First-principles data

YAlO3 (yttrium orthoaluminate) (space group Imma, #74), neutral Vac_Y, supercell of 40 atoms
functional: GGA-PBEsol
calculated largest Eg near the Fermi energy: 4.526 eV
calculated ε(lowest unoccupied) − ε(highest occupied): 0.000 eV